1. clean Si(001)-(2×1) apart from the reaction site, reaction BH2* → BH* + H* (decomposition of an adsorbed fragment; the group's H moves to a surface Si atom that is three or more bonds from its site, and its B atom bonds to a surface Si atom that is two bonds from its site) at neighbouring atoms of two dimers in one row (Si-BH2 and Si-H), 2.36 nm² slab cell: r2SCAN+rVV10 (remark: a state with two lone dangling bonds may have a lower, spin-polarized form; the reference surface isn't in its lowest form; the surface rearranged as it relaxed) ΔE$_{ZPE}$ of the reaction 0.01 eV